Computed values

Crystal, Symmetry, System, Theory, IP [eV]
Rb3NbTe4 (100), I-43m, -, r²SCAN+rVV10, 5.2
Cs3AuPb2Sn2, Pmmn, (110) surface, r²SCAN+rVV10, 2.2
K5SiP3 (010), P2_1/c, -, r²SCAN, 1.6
FeF3, P21/m, (001) surface, r²SCAN+U, 9.6
Sr3Ca5Mn8O24 (010), Pmc2_1, -, r²SCAN, 6.1
K2SnO3, Pnma, (011) surface, r²SCAN, 3.7
Be7BO7N (11-20), P3m1, -, r²SCAN, 5.7
BiSnTe3, R-3, (0001) surface, r²SCAN+rVV10, 5.2